Crystal; System; Method; Work function [eV]
intermetallic V₅W₄Ru; (101)-oriented film, ~9 Å slab cut parallel to {510} of the cubic parent structure, with Nb occupying the outermost V sites; DFT (r2SCAN); 3.79
AgSeO₃; free-standing 2D crystal; DFT (PBEsol); 5.83